Formula & Space group & System & Functional & Remark & Result \\
\hline
triclinic ZnAl$_{2}$Te$_{3}$Se & P1 & - & r2SCAN+rVV10 and r2SCAN & signs depend on the cell's orientation & piezoelectric strain tensor component d$_{31}$ -0.1 pC/N; piezoelectric strain tensor component d$_{32}$ -0.4 pC/N; piezoelectric strain tensor component d$_{33}$ 0.5 pC/N; piezoelectric strain tensor component d$_{34}$ -0.5 pC/N; piezoelectric strain tensor component d$_{35}$ 0.1 pC/N; piezoelectric strain tensor component d$_{36}$ 2.4 pC/N \\
Cr2Se3S & P3m1 & at 600 K & r2SCAN+rVV10 & - & cubic anharmonic force as a percentage of the harmonic force at classical thermal displacements 23; Γ$_{4ph}$ as a percentage of Γ$_{total}$ for heat-carrying phonons 9; percentage of lattice thermal conductivity from wave-like tunnelling 0.00 \\
RbErO2 & R-3m & holes & r2SCAN + spin-orbit coupling & - & (PF/τ)_max (300 K) 34 ×10¹⁰ W/(m K² s); (PF/τ)_max (600 K) 53 ×10¹⁰ W/(m K² s); (PF/τ)_max (900 K) 60 ×10¹⁰ W/(m K² s) \\
rhombohedral silver zirconium phosphate & R-3c & holes & HSE06 + spin-orbit coupling & - & 300 K Seebeck coefficient when doped to 1e+18 carriers per cubic centimeter 689 μV K⁻¹; 300 K Seebeck coefficient when doped to 1e+19 carriers per cubic centimeter 491 μV K⁻¹; 300 K Seebeck coefficient when doped to 1e+20 carriers per cubic centimeter 300 μV K⁻¹; 300 K Seebeck coefficient when doped to 1e+21 carriers per cubic centimeter 136 μV K⁻¹ \\